Calculated properties

Crystal; Space group; Theory; Result
tetragonal TaReC; P4/nmm, no. 129; r²SCAN; bulk modulus 350 GPa
triclinic Hf₃S₅; P1̄, no. 2; r2SCAN+rVV10; "energy above competing phases -5 meV/atom; states at Fermi level 0.21 per eV per atom"
Mn2IrO6; P21/c; r2SCAN+U; net magnetic moment 0.56 μB/atom
orthorhombic Pd₈Si; Cmmm, no. 65; r²SCAN; volume 15.1 Å³/atom